First-principles data

CaP (#12) was studied in DFT-r2SCAN, where its mass density equals 2.608 g/cm³, its average nearest-neighbour interatomic distance equals 2.567 Å, its unit cell dimension a equals 10.55 Å, its lattice constant b equals 4.076 Å, its cell parameter along the c axis equals 4.282 Å and its β (conventional cell) equals 100.7 degrees. Within DFT-PBEsol, SrZnSb (#12) is found to have an effective mass of electrons of 0.34 mₑ.